Computed values

Calculations on monoclinic ordered Hg<sub>0.5</sub>Cd<sub>0.5</sub>S<sub>0.75</sub>Te<sub>0.25</sub> (#8) with DFT-r2SCAN yield a 589 nm reflectivity of 24.99 %, a refractive index at 589 nm of 2.872, an extinction coefficient k at 589 nm of 0.569, a refractive index at 193 nm of 1.941 and an extinction coefficient k at 193 nm of 1.551. Calculations on tetragonal RbSiO (#139) with DFT-r2SCAN yield a 589 nm reflectivity of 46.13 %, a refractive index at 589 nm of 2.291, an extinction coefficient k at 589 nm of 2.486, a refractive index at 193 nm of 0.813 and an extinction coefficient k at 193 nm of 0.675. With DFT-r2SCAN, we obtain for tetragonal Y<sub>2</sub>CoNi<sub>4</sub>Si<sub>3</sub> (yttrium cobalt nickel silicide) (#115) ([100] axis strained by +2%, remaining dimensions unchanged) a 589 nm reflectivity of 55.98 %, a refractive index at 589 nm of 2.509, an extinction coefficient k at 589 nm of 3.238, a refractive index at 193 nm of 1.855 and an extinction coefficient k at 193 nm of 1.782. With DFT-PBEsol, we obtain for Zr4NiGa (P4/mcc) (at 6 GPa) a 589 nm reflectivity of 62.47 %, a refractive index at 589 nm of 2.534, an extinction coefficient k at 589 nm of 3.810, a refractive index at 193 nm of 1.522 and an extinction coefficient k at 193 nm of 2.190. Calculations on trigonal ordered Hf<sub>0.5</sub>Zr<sub>0.5</sub>NiAuAl (#156) with DFT-r2SCAN yield a 589 nm reflectivity of 45.43 %, a refractive index at 589 nm of 3.587, an extinction coefficient k at 589 nm of 2.291, a refractive index at 193 nm of 1.657 and an extinction coefficient k at 193 nm of 2.066. With mBEEF, we obtain for orthorhombic PtSiCSn (#25) a 589 nm reflectivity of 59.53 %, a refractive index at 589 nm of 2.252, an extinction coefficient k at 589 nm of 3.418, a refractive index at 193 nm of 1.798 and an extinction coefficient k at 193 nm of 1.789. With DFT-r2SCAN, we obtain for tetragonal Mg<sub>2</sub>Zr<sub>2</sub>NiPdIn<sub>2</sub> (#115) a 589 nm reflectivity of 44.42 %, a refractive index at 589 nm of 3.004, an extinction coefficient k at 589 nm of 2.364, a refractive index at 193 nm of 1.442 and an extinction coefficient k at 193 nm of 2.312. Calculations on monoclinic Zr<sub>3</sub>Pt<sub>2</sub>Si<sub>4</sub> (zirconium platinum silicide) (#12) with DFT-PBEsol yield a 589 nm reflectivity of 53.12 %, a refractive index at 589 nm of 3.418, an extinction coefficient k at 589 nm of 3.106, a refractive index at 193 nm of 1.988 and an extinction coefficient k at 193 nm of 2.417. With DFT-PBEsol, we obtain for tetragonal Mo<sub>2</sub>FeB<sub>2</sub> (molybdenum iron boride) (#127) ((110)-plane biaxial strain: +2.4%) a 589 nm reflectivity of 59.26 %, a refractive index at 589 nm of 3.641 and a refractive index at 193 nm of 1.650. Calculations on tetragonal intermetallic NaCd<sub>4</sub>Bi<sub>3</sub> (#123) with DFT-r2SCAN yield a 589 nm reflectivity of 48.20 %, a refractive index at 589 nm of 4.047, an extinction coefficient k at 589 nm of 2.404, a refractive index at 193 nm of 0.556 and an extinction coefficient k at 193 nm of 1.814. Calculations on cubic As<sub>2</sub>Ir<sub>2</sub>O<sub>7</sub> (#227) with DFT-PBEsol yield a 589 nm reflectivity of 19.48 %, an extinction coefficient k at 589 nm of 0.897 and a refractive index at 193 nm of 1.919. Calculations on In5GaAs3Sb3 (Pmm2) (+0.75% biaxial strain in the (100) plane) with mBEEF yield a 589 nm reflectivity of 39.72 %, a refractive index at 589 nm of 3.888, a refractive index at 193 nm of 0.919 and an extinction coefficient k at 193 nm of 2.171. With DFT-r2SCAN, we obtain for orthorhombic In<sub>3</sub>Al<sub>2</sub>N<sub>3</sub>Sb<sub>2</sub> (#44) a 589 nm reflectivity of 23.43 %, a refractive index at 589 nm of 2.809, an extinction coefficient k at 589 nm of 0.406, a refractive index at 193 nm of 1.562 and an extinction coefficient k at 193 nm of 1.828. With DFT (LDA), we obtain for monoclinic SnMoSe<sub>4</sub> (tin molybdenum selenide) (#8) a 589 nm reflectivity of 42.86 %, a refractive index at 589 nm of 2.808, an extinction coefficient k at 589 nm of 2.271, a refractive index at 193 nm of 1.072 and an extinction coefficient k at 193 nm of 2.098. With r²SCAN+rVV10, we obtain for W2Pt2S3Se5 (Pm) a 589 nm reflectivity of 41.78 %, a refractive index at 589 nm of 3.970, an extinction coefficient k at 589 nm of 1.604, a refractive index at 193 nm of 2.061 and an extinction coefficient k at 193 nm of 1.855. With DFT-PBEsol, we obtain for rhombohedral AgCuCl<sub>6</sub> (silver copper chloride) (#148) (under 3 GPa) a 589 nm reflectivity of 53.54 %, a refractive index at 589 nm of 1.324, an extinction coefficient k at 589 nm of 2.449, a refractive index at 193 nm of 2.035 and an extinction coefficient k at 193 nm of 0.329. With WC, we obtain for AgGaTe2 (P-4m2) a 589 nm reflectivity of 29.84 %, a refractive index at 589 nm of 3.204, an extinction coefficient k at 589 nm of 0.770, a refractive index at 193 nm of 1.155 and an extinction coefficient k at 193 nm of 2.081. In experiments on AgGaTe2 (chalcopyrite, I-42d), the refractive index is 3.3. Calculations on tetragonal Rb<sub>2</sub>TeO<sub>2</sub>F<sub>4</sub> (#87) ([100] axis strained by -2.25%, remaining dimensions unchanged) with DFT-HSE06 yield a 589 nm reflectivity of 3.596 %, a refractive index at 589 nm of 1.468, an extinction coefficient k at 589 nm of 0.000, a refractive index at 193 nm of 1.652 and an extinction coefficient k at 193 nm of 0.085. With DFT-r2SCAN, we obtain for tetragonal intermetallic ScPt<sub>2</sub>Cu (#123) a 589 nm reflectivity of 61.35 %, a refractive index at 589 nm of 3.981, an extinction coefficient k at 589 nm of 4.049, a refractive index at 193 nm of 1.316 and an extinction coefficient k at 193 nm of 2.171. With DFT-PBEsol, we obtain for tetragonal intermetallic Cu<sub>4</sub>FeAl<sub>5</sub> (#123) a 589 nm reflectivity of 69.01 %, an extinction coefficient k at 589 nm of 4.716 and an extinction coefficient k at 193 nm of 2.200. Calculations on hexagonal Sc<sub>3</sub>GeN<sub>2</sub> (#194) (under 6 GPa) with MS0 yield a 589 nm reflectivity of 50.49 %, a refractive index at 589 nm of 2.241, an extinction coefficient k at 589 nm of 2.757, a refractive index at 193 nm of 1.998 and an extinction coefficient k at 193 nm of 1.802. With DFT-PBEsol, we obtain for rhombohedral intermetallic Au<sub>6</sub>Al (#148) (under 10 GPa) a 589 nm reflectivity of 77.74 %, an extinction coefficient k at 589 nm of 3.513, a refractive index at 193 nm of 1.560 and an extinction coefficient k at 193 nm of 1.565. Calculations on CoNi3Ge2 (P4mm) (+2.4% biaxial strain in the (001) plane, other dimensions held) with DFT-r2SCAN yield a 589 nm reflectivity of 57.40 %, a refractive index at 589 nm of 3.250, an extinction coefficient k at 589 nm of 3.529, a refractive index at 193 nm of 1.346 and an extinction coefficient k at 193 nm of 1.954. With DFT (LDA), we obtain for B2 NiTi (Pm-3m) a 589 nm reflectivity of 38.24 %, a refractive index at 589 nm of 3.490, an extinction coefficient k at 589 nm of 1.564, a refractive index at 193 nm of 1.210 and an extinction coefficient k at 193 nm of 1.945. Calculations on cubic ordered Hf<sub>0.5</sub>Zr<sub>0.5</sub>Al<sub>2</sub> (#216) with SCAN yield a 589 nm reflectivity of 59.33 %, a refractive index at 589 nm of 4.228, an extinction coefficient k at 589 nm of 3.774, a refractive index at 193 nm of 1.260 and an extinction coefficient k at 193 nm of 2.533. With DFT-r2SCAN, we obtain for VWTa2C4 (R-3m) a 589 nm reflectivity of 53.79 %, a refractive index at 589 nm of 2.326, an extinction coefficient k at 589 nm of 3.012, a refractive index at 193 nm of 2.193 and an extinction coefficient k at 193 nm of 2.309. With DFT-PBEsol, we obtain for tetragonal Cs<sub>2</sub>PdMgBr<sub>6</sub> (cesium palladium magnesium bromide) (#139) a 589 nm reflectivity of 20.37 %, a refractive index at 589 nm of 2.135, an extinction coefficient k at 589 nm of 0.947, a refractive index at 193 nm of 2.347 and an extinction coefficient k at 193 nm of 0.718. With rev-vdW-DF2, we obtain for trigonal ZrSnS<sub>2</sub>Te<sub>2</sub> (#164) a 589 nm reflectivity of 28.75 %, a refractive index at 589 nm of 2.821, an extinction coefficient k at 589 nm of 1.113, a refractive index at 193 nm of 1.737 and an extinction coefficient k at 193 nm of 2.165. Calculations on trigonal Al<sub>2</sub>CuInO<sub>5</sub> (aluminum copper indium oxide) (#156) (cell parameters taken from Sc<sub>2</sub>CuInO<sub>5</sub>) with r²SCAN+rVV10 yield a 589 nm reflectivity of 9.461 %, a refractive index at 589 nm of 1.739, an extinction coefficient k at 589 nm of 0.425, a refractive index at 193 nm of 2.103 and an extinction coefficient k at 193 nm of 0.590. With HSE06+BSE, we obtain for monoclinic ordered LuTa<sub>0.5</sub>Nb<sub>0.5</sub>O<sub>4</sub> (#3) (cell parameters taken from Gd<sub>2</sub>TaNbO<sub>8</sub>) a 589 nm reflectivity of 13.52 % and a refractive index at 589 nm of 2.163. With OFR2, we obtain for monoclinic Ta<sub>3</sub>SBr<sub>7</sub> (#8) ([010] axis strained by +3%, remaining dimensions unchanged) a 589 nm reflectivity of 24.19 %, a refractive index at 589 nm of 2.876, an extinction coefficient k at 589 nm of 0.389, a refractive index at 193 nm of 2.561 and an extinction coefficient k at 193 nm of 1.465. Calculations on CoFeBi2O8 (Cmmm) with DFT-r2SCAN yield a 589 nm reflectivity of 30.73 %, a refractive index at 589 nm of 2.680, a refractive index at 193 nm of 1.545 and an extinction coefficient k at 193 nm of 0.973.